Simulation summary

* trigonal RbK2YbV2O8 (space group P-3m1): r2SCAN meta-GGA electron density of states mass 11 m_e, effective density of conduction states at 300 K 8.9e+20 per cm³, distance to the next conduction band of its spin 2.44 eV, distance to the conduction bottom of the other spin 2.44 eV, hole mass 17 m_e, hole density of states mass 14 m_e
* orthorhombic TlPbI2Br (space group Cmcm): r²SCAN+rVV10 electron density of states mass 0.88 m_e, effective density of conduction states at 300 K 2.1e+19 per cm³, distance to the next conduction band 0.00 eV, hole mass 0.74 m_e, hole density of states mass 0.80 m_e, effective density of valence states at 300 K 1.8e+19 per cm³
* Sr2Bi2Te5 (space group P-3m1): r²SCAN+rVV10 electron density of states mass 0.27 m_e, effective density of conduction states at 300 K 3.5e+18 per cm³, distance to the next conduction band 0.15 eV, hole mass 0.75 m_e, hole density of states mass 0.89 m_e, effective density of valence states at 300 K 2.1e+19 per cm³
* cubic Fr2LaInCl6 (space group Fm-3m): r²SCAN+rVV10 electron density of states mass 24 m_e, effective density of conduction states at 300 K 2.9e+21 per cm³, distance to the next conduction band 0.03 eV, hole mass 0.70 m_e, hole density of states mass 1.6 m_e, effective density of valence states at 300 K 5.3e+19 per cm³
* tetragonal PbPdF4 (space group I4/mcm): r2SCAN meta-GGA electron density of states mass 2.2 m_e, effective density of conduction states at 300 K 8.2e+19 per cm³, distance to the next conduction band 0.00 eV, hole mass 4.5 m_e, hole density of states mass 3.7 m_e, effective density of valence states at 300 K 1.8e+20 per cm³
* triclinic C12H6Cl2N4O5 (space group P-1): r²SCAN+rVV10 electron density of states mass 8.2 m_e, effective density of conduction states at 300 K 5.9e+20 per cm³, distance to the next conduction band 0.01 eV, hole mass 6.7 m_e, hole density of states mass 7.0 m_e, effective density of valence states at 300 K 4.7e+20 per cm³
* AgB2O4 (space group I-42d): r2SCAN meta-GGA electron density of states mass 10 m_e, effective density of conduction states at 300 K 8e+20 per cm³, distance to the next conduction band of its spin 0.12 eV, distance to the conduction bottom of the other spin 0.02 eV, hole mass 4.7 m_e, hole density of states mass 3.8 m_e
* monoclinic TlMgF5 (space group C2/c): r2SCAN meta-GGA electron density of states mass 0.63 m_e, effective density of conduction states at 300 K 1.3e+19 per cm³, distance to the next conduction band 1.76 eV, hole mass 10 m_e, hole density of states mass 19 m_e, effective density of valence states at 300 K 2.1e+21 per cm³
* monoclinic AgZn(SO4)2 (space group C2/m): r2SCAN meta-GGA electron density of states mass 5.7 m_e, effective density of conduction states at 300 K 3.4e+20 per cm³, distance to the next conduction band of its spin 4.37 eV, hole mass 1.6 m_e, hole density of states mass 1.6 m_e, effective density of valence states at 300 K 5.3e+19 per cm³
* trigonal MgPtTeO6 (space group P-31c): r2SCAN meta-GGA electron density of states mass 4.3 m_e, effective density of conduction states at 300 K 2.3e+20 per cm³, distance to the next conduction band 0.17 eV, hole mass 3.3 m_e, hole density of states mass 11 m_e, effective density of valence states at 300 K 9.5e+20 per cm³
* NdCuOTe (space group P4/nmm): r2SCAN meta-GGA electron density of states mass 3.7 m_e, effective density of conduction states at 300 K 1.8e+20 per cm³, distance to the next conduction band 0.00 eV, hole mass 0.60 m_e, hole density of states mass 2.2 m_e, effective density of valence states at 300 K 8e+19 per cm³
* tetragonal BaAu2O4 (space group I41/a): r2SCAN meta-GGA electron density of states mass 5.9 m_e, effective density of conduction states at 300 K 3.6e+20 per cm³, distance to the next conduction band 0.32 eV, hole mass 4.8 m_e, hole density of states mass 14 m_e, effective density of valence states at 300 K 1.3e+21 per cm³
* MgCl2·2H2O (space group C2/m): r²SCAN+rVV10 electron density of states mass 0.41 m_e, effective density of conduction states at 300 K 6.7e+18 per cm³, distance to the next conduction band 1.81 eV, hole mass 1.9 m_e, hole density of states mass 3.0 m_e, effective density of valence states at 300 K 1.3e+20 per cm³
* rhombohedral NaBa3NbO6 (space group R-3c): r2SCAN meta-GGA electron density of states mass 2.6 m_e, effective density of conduction states at 300 K 1e+20 per cm³, distance to the next conduction band 0.35 eV, hole mass 4.7 m_e, hole density of states mass 11 m_e, effective density of valence states at 300 K 8.7e+20 per cm³
* orthorhombic Sb2O5 (space group Cmmm): r2SCAN meta-GGA electron density of states mass 0.18 m_e, effective density of conduction states at 300 K 1.9e+18 per cm³, distance to the next conduction band 3.58 eV, hole mass 2.2 m_e, hole density of states mass 4.9 m_e, effective density of valence states at 300 K 2.7e+20 per cm³
* C15H12BF4N3O (space group P-1): r²SCAN+rVV10 electron density of states mass 6.8 m_e, effective density of conduction states at 300 K 4.5e+20 per cm³, distance to the next conduction band 0.04 eV, hole mass 12 m_e, hole density of states mass 8.6 m_e, effective density of valence states at 300 K 6.3e+20 per cm³